Q: What does transition-state theory on r²SCAN+rVV10 give for one Kr atom in Ga₂O₃ with an amorphous structure (remark: not checked against measurements; a learned potential made the glass; uncertain by an order of magnitude or more; a real film may be far more permeable; in some cells a lower path may be missing, or the barrier is only a lower bound for its path)?
A: The common logarithm of the infinite-dilution permeability in mol m⁻¹ s⁻¹ Pa⁻¹ at T = 25 °C (median of 5 supercells) is -94.2, the common logarithm of the infinite-dilution permeability in mol m⁻¹ s⁻¹ Pa⁻¹ at T = 200 °C (median of 5 supercells) is -64.8 and the common logarithm of the infinite-dilution permeability in mol m⁻¹ s⁻¹ Pa⁻¹ at T = 400 °C (median of 5 supercells) is -49.8.

Q: What does transition-state theory on rev-vdW-DF2 on r²SCAN+rVV10 geometries give for one CO2 molecule in GeS₂ with an amorphous structure (remark: not checked against measurements; a learned potential made the glass; uncertain by an order of magnitude or more; a real film may be far more permeable; in some cells the barrier is only a lower bound for its path)?
A: The common logarithm of the infinite-dilution permeability in mol m⁻¹ s⁻¹ Pa⁻¹ at T = 200 °C (median of 5 supercells) is -19.9 and the common logarithm of the infinite-dilution permeability in mol m⁻¹ s⁻¹ Pa⁻¹ at T = 400 °C (median of 5 supercells) is -18.5.

Q: What does transition-state theory on r²SCAN+rVV10 give for one H2O molecule in Y₂Si₂O₇ with an amorphous structure (remark: not checked against measurements; a learned potential made the glass; may hold only below about 10^-6 Pa; for the intact gas, which may also react with the glass; uncertain by an order of magnitude or more; a real film may be far more permeable; in some cells the gas reacts beyond the saddle, or a lower path may be missing, or what the saddle joins is unconfirmed, or the barrier is only a lower bound for its path, or one of the path's saddles is unconfirmed, so the barrier may be too low, or the top is approximate, as no saddle converged)?
A: The common logarithm of the infinite-dilution permeability in mol m⁻¹ s⁻¹ Pa⁻¹ at T = 25 °C (median of 5 supercells) is -38.2.